Simulation summary

Within PBEsol+SOC, a neutral Hf vacancy defect (v_Hf) in ordered Hf0.25Ti0.75Zn (#123) (cell size N_atoms = 32) (remark: doubtful: the moment doesn't fit the electron count, so bands are partly filled on this k-mesh) is found to have a net spin moment of the cell of 0.565 μB, a largest spin moment on one atom of 0.058 μB and a largest orbital moment on one atom, in size of 0.002 μB.
Within WC, a neutral Mg vacancy defect (v_Mg) in Mg2ZrO4 (#12) (cell size N_atoms = 42) is found to have a net spin moment of the cell of 2 μB and a largest spin moment on one atom of 0.569 μB.
Substitutional Nb on the Si site (Nb_Si) in Ba3SiO5 (#140) (1/4 substitution) was studied in vdW-DF-cx, where its net spin moment of the cell equals 1 μB and its largest spin moment on one atom equals 0.377 μB.
A neutral Sr vacancy defect (v_Sr) in SrCaMnO4 (#107) (cell size N_atoms = 28) was studied in optB88-vdW (remark: doubtful: the moment doesn't fit the electron count, so bands are partly filled on this k-mesh), where its net spin moment of the cell equals 0.572 μB and its largest spin moment on one atom equals 2.229 μB.
Within DFT (PBEsol), substitutional Cl on the O site (Cl_O) in K3WO3F3 (#146) (1/9 substitution) is found to have a net spin moment of the cell of 1 μB.
Within r²SCAN+D3(BJ), substitutional Ti on the Y site (Ti_Y) in hexagonal Y2O3 (#164) (1/18 substitution) is found to have a net spin moment of the cell of 1 μB and a largest spin moment on one atom of 0.746 μB.
Substitutional Cd on the Mn site (Cd_Mn) in MnPdTe (#160) (1/8 substitution) was studied in HSE12s, where its net spin moment of the cell equals 5.002 μB and its largest spin moment on one atom equals 4.635 μB.
A neutral Li vacancy defect (v_Li) in a sheet of LiSnBr3 (cell size N_atoms = 20) was studied in r2SCAN meta-GGA, where its net spin moment of the cell equals 1 μB and its largest spin moment on one atom equals 0.240 μB.
Within r2SCAN meta-GGA, a neutral vanadium antisite on the Mg site in Mg2VO3 (#12) (cell size N_atoms = 48) (remark: doubtful: the run may have ended in a false, metastable or unconverged electronic or spin state) is found to have a net spin moment of the cell of 1 μB.
Within HLE17, substitutional Sn on the Nb site (Sn_Nb) in monoclinic wolframite ScNbO4 (1/8 substitution) is found to have a net spin moment of the cell of 1 μB and a largest spin moment on one atom of 0.291 μB.
Within PBEsol+U, substitutional Ba on the La site (Ba_La) in La3Fe5O12 (#230) (1/12 substitution) is found to have a net spin moment of the cell of 99 μB and a largest spin moment on one atom of 4.322 μB.
Within r²SCAN+rVV10, Hf substituting for Ta in Mn2Ta2O7 (C2/m) (1 in 6) (remark: not the ground state) is found to have a net spin moment of the cell of 29 μB and a largest spin moment on one atom of 4.304 μB.
Substitutional Ge on the Ga site (Ge_Ga) in BaSr2GaO4F (#140) (1/4 substitution) was studied in DFT (PBEsol) (remark: doubtful: the moment doesn't fit the electron count, so bands are partly filled on this k-mesh), where its net spin moment of the cell equals 0.889 μB and its largest spin moment on one atom equals 0.131 μB.
Within HSE06 hybrid DFT, substitutional Fe on the Mo site (Fe_Mo) (site 1 of 3) in Mo3VS3Se5 (#156) (1/9 substitution) is found to have a net spin moment of the cell of 5.024 μB and a largest spin moment on one atom of 2.634 μB.
Substitutional Ni on the As site (Ni_As) in Ag3AsO4 (#218) (1/4 substitution) was studied in HSEsol, where its net spin moment of the cell equals 5 μB and its largest spin moment on one atom equals 1.991 μB.
Within DFT (PBEsol), a neutral Sr vacancy defect (v_Sr) in SrMg2N2 (#99) (cell size N_atoms = 30) is found to have a net spin moment of the cell of 1.999 μB and a largest spin moment on one atom of 0.193 μB.
Within DFT-LDA, a neutral Al vacancy (next to 1 As and 3 P) in Ga2AlPAs2 (P3m1) (48-atom cell) (remark: doubtful) is found to have a net spin moment of the cell of 0.401 μB and a largest spin moment on one atom of 0.038 μB.
Substitutional Pb on the vanadium site (Pb_V) in 1T-VSe2 (with 25% lead) was studied in HSE06+D3(BJ), where its net spin moment of the cell equals 3.446 μB and its largest spin moment on one atom equals 1.811 μB.
Substitutional Br on the O site (Br_O) (site 1 of 3) in a sheet of AsO2 (1/16 substitution) was studied in r2SCAN meta-GGA, where its net spin moment of the cell equals 1 μB and its largest spin moment on one atom equals 0.380 μB.
Within r2SCAN meta-GGA, substitutional Nb on the Sb site (Nb_Sb) in CuSbF6 (#225) (1/4 substitution) is found to have a net spin moment of the cell of 0.000 μB and a largest spin moment on one atom of 0.000 μB.
Substitutional Nb on the Zr site (Nb_Zr) (site 1 of 2) in ordered Hf0.25Zr0.75O2 (#21) (1/12 substitution) was studied in r²SCAN+D3(BJ)-ATM, where its net spin moment of the cell equals 1 μB and its largest spin moment on one atom equals 0.539 μB.
A neutral Pb vacancy in Pb2CoTeO6 (C2/m) (30-atom cell) was studied in DFT (PBEsol), where its net spin moment of the cell equals 11 μB and its largest spin moment on one atom equals 2.643 μB.
Substitutional P on the S site (P_S) in PbFCl-type LaSF (1/8 substitution) was studied in DFT-LDA, where its net spin moment of the cell equals 1 μB and its largest spin moment on one atom equals 0.686 μB.
Within TASK, substitutional In on the Pb site (In_Pb) in Rb2CdPb (#63) (1/8 substitution) is found to have a net spin moment of the cell of 1 μB.
A neutral Ba-on-Na antisite (11-fold site) in Na4BaAs2 (R-3m) (28-atom cell) was studied in r²SCAN+D3(BJ) (remark: doubtful: the moment doesn't fit the electron count, so bands are partly filled on this k-mesh), where its net spin moment of the cell equals 0.778 μB and its largest spin moment on one atom equals 0.051 μB.
A neutral Cs vacancy in Cs2ThCl6 (P-3m1) (27-atom cell) was studied in r²SCAN+rVV10, where its net spin moment of the cell equals 1 μB and its largest spin moment on one atom equals 0.067 μB.
Substitutional Sn on the Y site (Sn_Y) in delafossite YCuO2 (#166) (1/7 substitution) was studied in r²SCAN+SOC, where its net spin moment of the cell equals 1 μB, its largest spin moment on one atom equals 0.305 μB and its largest orbital moment on one atom, in size equals 0.000 μB.
Within vdW-DF-C09, substitutional Ag on the Ca site (Ag_Ca) (site 1 of 3) in breyite (CaSiO3) (#2) (1/6 substitution) is found to have a net spin moment of the cell of 1 μB and a largest spin moment on one atom of 0.464 μB.
Substitutional P on the Si site (P_Si) (site 4 of 4) in TiSi4C5 (#8) (1/12 substitution) was studied in rev-vdW-DF2 (remark: doubtful), where its net spin moment of the cell equals 0.253 μB and its largest spin moment on one atom equals 0.044 μB.
Within r2SCAN meta-GGA, a neutral H interstitial in CsNaC2 (Pbcm) (32-atom cell) is found to have a net spin moment of the cell of 1 μB and a largest spin moment on one atom of 0.068 μB.
Substitutional Si on the B site (Si_B) in BaBF5 (#31) (1/4 substitution) was studied in r2SCAN meta-GGA, where its net spin moment of the cell equals 1 μB and its largest spin moment on one atom equals 0.159 μB.
S substituting for I (next to 3 Mg) in Mg2VI6 (P-1) (1 in 24) was studied in BEEF-vdW, where its net spin moment of the cell equals 11 μB and its largest spin moment on one atom equals 2.571 μB.